Calculated properties

optB88-vdW gives cubic Ca2AuAs in No. 225 a ΔH_f of -1.11 eV per atom.

PET-OMat-S (machine-learned potential) predicts that tetragonal InAl2 in No. 139 has a ΔH_f of 0.13 eV per atom.

DFT (r2SCAN) predicts that orthorhombic BaSr2FeO5 in No. 71 has a ΔH_f of -2.55 eV per atom.

SCAN+rVV10 predicts that CsKOsO4 in I-4 (remark: doubtful: it includes the strain energy of another functional's geometry) has a ΔH_f of -1.47 eV per atom.

rev-vdW-DF2 gives TiAu2Al in P63/mmc (remark: doubtful: it includes the strain energy of another functional's geometry) a ΔH_f of -0.40 eV per atom.

hybrid DFT (HSE06) gives CaAuZn2Ge in I4mm a ΔH_f of -0.47 eV per atom.

DFT (r2SCAN) gives tetragonal Li2ScGaTe4 in No. 82 a ΔH_f of -0.96 eV per atom.

DFT (r2SCAN) gives tetragonal Cd3Pt4Ga in No. 139 a ΔH_f of -0.44 eV per atom.